Calculated properties

Q: What does LDA give for Pb-alloyed RP Sr4Ti3O10 (2 Sr → Pb per 2 f.u.) (lowest-energy ordering found, relaxed to zero stress, SG P-1, in-plane axes of the ideal Ruddlesden-Popper cell labeled a ≤ b) (remark: the same calculation in PBEsol on the r2SCAN+rVV10 structure missed its lab check)?
A: The aa component of the electronic dielectric tensor is 6.45, the electronic dielectric constant ε_∞ along b is 6.33 and the cc component of the high-frequency dielectric tensor ε_∞ is 6.22.

Q: What does PBEsol give for Ruddlesden-Popper-type Ba5Zr4O13 (stress-free C2/c structure, axes of the undistorted Ruddlesden-Popper cell, a ≤ b) (remark: the same calculation in PBEsol on the r2SCAN+rVV10 structure missed its lab check; its symmetry isn't settled)?
A: The aa component of the electronic dielectric tensor is 4.79, the electronic dielectric constant ε_∞ along b is 4.79 and the cc component of the high-frequency dielectric tensor ε_∞ is 4.81.

Q: What does PBEsol on r2SCAN+rVV10 geometries give for a (111)-oriented BaTiO3/BaZrO3 perovskite superlattice (2 and 2 cation planes in turn, stress-free, space group Cm, pseudocubic axes a ≤ b ≤ c) (remark: this method missed its lab check)?
A: The aa component of the electronic dielectric tensor is 5.64, the electronic dielectric constant ε_∞ along b is 5.64 and the cc component of the high-frequency dielectric tensor ε_∞ is 5.58.

Q: What does PBEsol on r2SCAN+rVV10 geometries give for La/K co-doped perovskite SrZrO3 (1 La_Sr + 1 K_Sr per 8 f.u.) (lowest-energy configuration found, zero stress, space group Pm, pseudocubic axes with a ≤ b ≤ c) (remark: this method missed its lab check)?
A: The aa component of the electronic dielectric tensor is 4.69, the electronic dielectric constant ε_∞ along b is 4.70 and the cc component of the high-frequency dielectric tensor ε_∞ is 4.72.

Task: estimate the PBEsol on r2SCAN+rVV10 geometries result for a (001)-oriented BaTiO3/BaSnO3 perovskite superlattice (2 and 2 cation planes in turn, stress-free, space group Amm2, pseudocubic axes a ≤ b) (remark: this method missed its lab check).
Answer: aa component of the electronic dielectric tensor 5.11, electronic dielectric constant ε_∞ along b 5.11 and cc component of the high-frequency dielectric tensor ε_∞ 5.32

Q: What does PBEsol on r2SCAN+rVV10 geometries give for K-site-substituted KTaO3 in the perovskite structure (2 Na per 8 f.u.) (1 SQS cell, unstressed, sp. gr. P4/mmm, a_pc ≤ b_pc ≤ c_pc) (remark: this method missed its lab check; its symmetry isn't settled)?
A: The aa component of the electronic dielectric tensor is 5.39, the electronic dielectric constant ε_∞ along b is 5.39 and the cc component of the high-frequency dielectric tensor ε_∞ is 5.39.

Task: estimate the PBEsol result for rock-salt CaO with 4 Mg for Ca in 16 formula units (one quasi-random cell, stress-free, space group Cm, pseudocubic axes a ≤ b ≤ c) (remark: the same calculation in PBEsol on the r2SCAN+rVV10 structure missed its lab check).
Answer: aa component of the electronic dielectric tensor 3.77, electronic dielectric constant ε_∞ along b 3.77 and cc component of the high-frequency dielectric tensor ε_∞ 3.78

Q: What does PBEsol on r2SCAN+rVV10 geometries give for rock-salt MgO with 1 Al on Mg sites and 1 N on O sites in a 16-formula-unit supercell (lowest-energy configuration found, zero stress, space group I4mm, pseudocubic axes with a ≤ b ≤ c) (remark: this method missed its lab check)?
A: The aa component of the electronic dielectric tensor is 3.30, the electronic dielectric constant ε_∞ along b is 3.28 and the cc component of the high-frequency dielectric tensor ε_∞ is 3.28.

Q: What does PBEsol give for perovskite SrZrO3 with 1 Sr replaced by Na and 1 O by F in a supercell of 8 formula units (lowest-energy configuration found, zero stress, space group Pm, pseudocubic axes with a ≤ b ≤ c) (remark: the same calculation in PBEsol on the r2SCAN+rVV10 structure missed its lab check)?
A: The aa component of the electronic dielectric tensor is 4.61, the electronic dielectric constant ε_∞ along b is 4.58 and the cc component of the high-frequency dielectric tensor ε_∞ is 4.43.

Task: estimate the LDA result for TiO2:Zn,Sb (rutile, 1 Zn_Ti + 2 Sb_Ti in 16 f.u.) (most stable configuration found, relaxed to zero stress, Fmm2, undistorted rutile cell axes a ≤ b) (remark: the same calculation in PBEsol on the r2SCAN+rVV10 structure missed its lab check; the rutile cell can't hold a distortion that may lower it).
Answer: aa component of the electronic dielectric tensor 6.68, electronic dielectric constant ε_∞ along b 6.68 and cc component of the high-frequency dielectric tensor ε_∞ 7.83

Q: What does LDA give for perovskite BaZrO3 with 2 substitutional Y_Zr and 1 V_O in 8 formula units (lowest-energy arrangement found, fully relaxed cell, space group Pmm2, pseudocubic a ≤ b ≤ c) (remark: the same calculation in PBEsol on the r2SCAN+rVV10 structure missed its lab check)?
A: The aa component of the electronic dielectric tensor is 4.78, the electronic dielectric constant ε_∞ along b is 4.70 and the cc component of the high-frequency dielectric tensor ε_∞ is 4.80.

Q: What does LDA give for perovskite-structured KTaO3 ((111) layer biaxially strained by -2%, R-3m space group, pseudocubic axes a, b, c sorted from shortest to longest) (remark: the same calculation in PBEsol on the r2SCAN+rVV10 structure missed its lab check)?
A: The aa component of the electronic dielectric tensor is 5.44, the electronic dielectric constant ε_∞ along b is 5.44 and the cc component of the high-frequency dielectric tensor ε_∞ is 5.44.

Task: estimate the PBEsol on r2SCAN+rVV10 geometries result for anatase TiO2:In,P (1 In and 1 P at Ti sites, 16-formula-unit cell) (lowest-energy configuration found, zero stress, space group Pm, axes of the ideal anatase cell with a ≤ b) (remark: this method missed its lab check).
Answer: aa component of the electronic dielectric tensor 6.54, electronic dielectric constant ε_∞ along b 6.05 and cc component of the high-frequency dielectric tensor ε_∞ 5.66

Q: What does LDA give for a (001)-oriented BaTiO3/BaSnO3 perovskite superlattice (3 and 1 cation planes in turn, stress-free, space group Amm2, pseudocubic axes a ≤ b) (remark: the same calculation in PBEsol on the r2SCAN+rVV10 structure missed its lab check; its symmetry isn't settled)?
A: The aa component of the electronic dielectric tensor is 5.52, the electronic dielectric constant ε_∞ along b is 5.52 and the cc component of the high-frequency dielectric tensor ε_∞ is 5.73.

Task: estimate the PBEsol result for a (111)-oriented rock-salt MgO/ZnO superlattice (3/1 cation-layer stacking, stress-free, R-3m symmetry, a_pc ≤ b_pc ≤ c_pc) (remark: the same calculation in PBEsol on the r2SCAN+rVV10 structure missed its lab check).
Answer: aa component of the electronic dielectric tensor 3.58, electronic dielectric constant ε_∞ along b 3.58 and cc component of the high-frequency dielectric tensor ε_∞ 3.58

Task: estimate the PBEsol on r2SCAN+rVV10 geometries result for perovskite BaZrO3 with 2 substitutional Sc_Zr and 1 V_O in 8 formula units (lowest-energy configuration found, zero stress, space group P4/mmm, pseudocubic axes with a ≤ b ≤ c) (remark: this method missed its lab check; its symmetry isn't settled).
Answer: aa component of the electronic dielectric tensor 4.84, electronic dielectric constant ε_∞ along b 4.84 and cc component of the high-frequency dielectric tensor ε_∞ 4.81

Task: estimate the PBEsol on r2SCAN+rVV10 geometries result for perovskite SrZrO3 with 1 In for Zr and 1 Ta for Zr in 8 formula units (lowest arrangement found, stress-free, space group P-1, pseudocubic axes a ≤ b ≤ c) (remark: this method missed its lab check).
Answer: aa component of the electronic dielectric tensor 4.63, electronic dielectric constant ε_∞ along b 4.65 and cc component of the high-frequency dielectric tensor ε_∞ 4.65

Q: What does PBEsol give for perovskite SrZrO3 with 2 Nb for Zr and 1 Sr vacancy in 8 formula units (lowest arrangement found, stress-free, space group P1, pseudocubic axes a ≤ b ≤ c) (remark: the same calculation in PBEsol on the r2SCAN+rVV10 structure missed its lab check)?
A: The aa component of the electronic dielectric tensor is 4.87, the electronic dielectric constant ε_∞ along b is 4.85 and the cc component of the high-frequency dielectric tensor ε_∞ is 4.92.

Q: What does PBEsol on r2SCAN+rVV10 geometries give for perovskite SrHfO3 with 1 substitutional W_Hf and 1 V_Sr in 8 formula units (minimum-energy configuration among those sampled, fully optimized, P1 symmetry, a ≤ b ≤ c in pseudocubic notation) (remark: this method missed its lab check)?
A: The aa component of the electronic dielectric tensor is 4.58, the electronic dielectric constant ε_∞ along b is 4.57 and the cc component of the high-frequency dielectric tensor ε_∞ is 4.63.

Task: estimate the LDA result for Pb-alloyed RP Sr5Ti4O13 (4 Sr → Pb per 2 f.u.) (lowest-energy ordering found, relaxed to zero stress, SG P-1, in-plane axes of the ideal Ruddlesden-Popper cell labeled a ≤ b) (remark: the same calculation in PBEsol on the r2SCAN+rVV10 structure missed its lab check).
Answer: aa component of the electronic dielectric tensor 6.87, electronic dielectric constant ε_∞ along b 6.50 and cc component of the high-frequency dielectric tensor ε_∞ 6.74

Q: What does PBEsol on r2SCAN+rVV10 geometries give for anatase-phase TiO2 with 1 Gd substituted for Ti and 1 H inserted interstitially in a cell of 16 formula units (lowest-energy configuration found, zero stress, space group Pm, axes of the ideal anatase cell with a ≤ b) (remark: this method missed its lab check)?
A: The aa component of the electronic dielectric tensor is 6.38, the electronic dielectric constant ε_∞ along b is 6.47 and the cc component of the high-frequency dielectric tensor ε_∞ is 5.94.

Q: What does PBEsol give for Hf-site co-substituted SrHfO3 perovskite (1 Mg + 1 W, 8-f.u. cell) (lowest-energy configuration found, zero stress, space group P-1, pseudocubic axes with a ≤ b ≤ c) (remark: the same calculation in PBEsol on the r2SCAN+rVV10 structure missed its lab check)?
A: The aa component of the electronic dielectric tensor is 4.53, the electronic dielectric constant ε_∞ along b is 4.55 and the cc component of the high-frequency dielectric tensor ε_∞ is 4.51.

Q: What does PBEsol give for a (110) superlattice of perovskite SrTiO3 and CaTiO3 (2 and 2 cation planes in turn, stress-free, space group P-1, pseudocubic axes a ≤ b) (remark: the same calculation in PBEsol on the r2SCAN+rVV10 structure missed its lab check)?
A: The aa component of the electronic dielectric tensor is 6.26, the electronic dielectric constant ε_∞ along b is 6.26 and the cc component of the high-frequency dielectric tensor ε_∞ is 6.15.